crystal & system & functional & remark & vacancy-hop activation energy relative to Ta self-diffusion (migration barrier difference minus binding energy) [eV] \\
\hline
substitutional gold on an tantalum site in a-TaB2 & avg. over sites & RPBE on r2SCAN geometries & not checked against measurements; a learned potential made the glass; some hops end in hardly any well; some hops differ from the host atom's; only 2 sites gave a value; sites were chosen for an easy hop of the host's atom & -2.24 \\
substitutional antimony on an tantalum site in a-Ta50N32O18 & avg. over sites & RPBE on r2SCAN geometries & not checked against measurements; a learned potential made the glass; other atoms move most in some hops; some hops differ from the host atom's; only 2 sites gave a value; sites were chosen for an easy hop of the host's atom & -0.23 \\